Simulation summary

crystal; symmetry; case; theory; remark; net magnetization [μ_B/atom]; experiment
Fe3GaZn2; P4/mmm; -; DFT-LDA; doubtful: it relaxed to a cell whose proportions differ from the given one's by over 8%; 0.70; -
tetragonal ScMn₂Al₅; I4/mmm; -; SOGGA11; -; 0.00; -
ZrRe2Pd9; P4/mmm; -; TASK; -; 0.53; -
Co6Fe3Al2In; Immm; -1.5% uniaxial strain along [100]; r²SCAN; -; 1.28; -
orthorhombic CaFeSi₂; Cmcm; -; BEEF-vdW; -; 0.00; -
tetragonal UNTe; P4/nmm; -; HSEsol; -; 0.34; -
hexagonal UPtIn; P-62m; -; BLYP+SOC; -; 0.62; saturation moment per atom 0.0833 μB (Fe2P type, polycrystal, 4.2 K, spontaneous moment)
orthorhombic VNbO₄; Cmm2; parallel spin configuration; r²SCAN; doubtful: the cell isn't fully relaxed; 0.33; -
Sr3CoZnO6; R-3c; spins alternating (0001) planes; HSE; -; 0.00; -
monoclinic vanadium oxydifluoride; C2/c; -; HSE; -; 0.25; -
tetragonal Mg₂CoPN₄; I-42m; -; GGA-PBEsol; -; 0.00; -
trigonal Cu₂FeAlO₄; P-3m1; -; DFT-LDA; -; 0.13; -
trigonal WCrSi₄C₆; P3m1; -; r²SCAN; -; 0.17; -
Na2HgMnCl6; R3; spins alternating (10-11) planes; v2-sregTM; -; 0.00; -
orthorhombic FeNi₅; Pmmm; strained +3.38% in shear between [001] and [010]; GGA-PBEsol; -; 0.95; -
tetragonal La₂MnPt₃As₄; P-4m2; AFM stacking of FM (110) layers; GGA-PBEsol; -; 0.00; -
tetragonal iron telluride; I4/m; -; HSE; -; 1.75; -
VTaMnGe; F-43m; on the lattice of VCrMnGe; r²SCAN; doubtful: the cells may be in different spin or electronic states, so their differences needn't come from the stated change; 0.70; -
orthorhombic Fe₂PtAu₃Ir₂; Pmmm; ε_biax = -1.6% in the (010) plane; GGA-PBEsol; -; 1.05; -
B2 plutonium monotelluride; -; -; GGA-PBEsol; -; 2.97; -
orthorhombic MnFe₃PtNi₃; Imm2; -; vdW-DF2; -; 1.60; -
CoAg2Cu; P4/mmm; on the lattice of CoPt2Cu; GGA-PBEsol; -; 0.40; -
monoclinic Co₆AgCu; C2/m; -; GGA-PBEsol; -; 1.25; -
tetragonal GdNi₂P₂; I4/mmm; uniaxial strain ∥ [100]: +1.6%; EV93; -; 1.38; -